DFT results

Compound & Theory & Remark & Result \\
\hline
glassy Si$_{25}$As$_{32}$Te$_{43}$ & r2SCAN+rVV10 & a learned potential made the glass & harmonic phonon specific heat at 500 K 0.282 J g⁻¹ K⁻¹; harmonic phonon specific heat at 600 K 0.285 J g⁻¹ K⁻¹ \\
glassy 43.4In$_{2}$O$_{3}$·20.5Al$_{2}$O$_{3}$·36.1SnO$_{2}$ & r2SCAN with HSE06's shift & a learned potential made the glass & refractive index at 633 nm 2.000 \\